derived from AMSET without the carriers' screening of phonons (r²SCAN's bands fitted to HSE06's, with spin-orbit coupling), and from the phonons' Boltzmann equation (r²SCAN) gives CaZn2P2 (space group P-3m1, trigonal) a figure of merit zT at 600 K and optimal electron doping, with κl scaled from its 300 K value of 0.404.